First-principles data

Compound; Symmetry; Method; Volume [Å3/atom]
orthorhombic Y6Fe2Cu; Immm; DFT (r2SCAN); 25.1
triclinic C16H15N2O3P; P-1; r²SCAN+rVV10; 9.5
monoclinic Rb3KCu2P2; Pm; r²SCAN+rVV10; 27.7
cubic Ir6Al2B; Fm-3m; DFT (r2SCAN); 13.5
monoclinic Cs2RbTl3I6; C2/m; r²SCAN+rVV10; 47.7
orthorhombic RbGd2CuSeS3; Cmcm; DFT (r2SCAN); 24.7
tetragonal ZrMnIn5; P4/mmm; DFT (r2SCAN); 22.2
tetragonal Fe3Pt12Al; P4/mmm; DFT (r2SCAN); 14.7
tetragonal Rb3ZrF8; I-42m; DFT (r2SCAN); 17.9
monoclinic Fe4OF7; P2_1; r²SCAN+U; 11.9
CsMgAs; P4/nmm; r²SCAN+rVV10; 30.2
rhombohedral Ba2SrMg2In2; R-3m; DFT (r2SCAN); 35.1